Computed values

Within rev-vdW-DF2, a 4-layer stack of WSe2 in AbA BcB AbA BcB stacking (sites lettered from the bottom, anions in capitals) (remark: not checked against measurements; sensitive to the choice of valence shells) is found to have an areal binding energy per interlayer interface of 22.44 meV/Å^2.